Simulation summary

Crystal & Symmetry & expt. & Method & Result \\
\hline
K2SnGeCl6 & Pm, No. 6 & - & DFT (r2SCAN) & heat of formation -1.53 eV atom⁻¹ \\
ST12 C & - & C (diamond): smallest direct gap = 7.3 eV (E0' transition) & HSE06@PBE & theoretical direct band gap 6.866 eV \\